First-principles data

Si(100)-(2×1), with one F on each dimer atom, Cl atom (bonded to Si of the surface) of reacted ClF3 (split into Cl (on Si) and 3 × F (on Si)), coverage 0.85 per nm² by HSE06 ΔSCF on r2SCAN+rVV10 geometries (remark: not checked against measurements; other products may be lower) => core-level Cl 2p3/2 binding-energy shift (relative to Cl bonded to 3 F in gaseous ClF3) -7.36 eV